| Compound | Theory | ΔEc (Ga0.1875Al0.8125P relative to In0.1875Al0.5Ga0.3125As) [eV] | ΔEv (In0.1875Al0.5Ga0.3125As relative to Ga0.1875Al0.8125P) [eV] | Theoretical energy gap of In₀.₁₈₇₅Al₀.₅Ga₀.₃₁₂₅As [eV] | Theoretical energy gap of Ga0.1875Al0.8125P [eV] |
|---|---|---|---|---|---|
| In₀.₁₈₇₅Al₀.₅Ga₀.₃₁₂₅As/Ga₀.₁₈₇₅Al₀.₈₁₂₅P heterojunction, pseudomorphic on GaAs(001) | HSE06+SOC | -0.497 | 0.576 | 1.775 | 1.853 |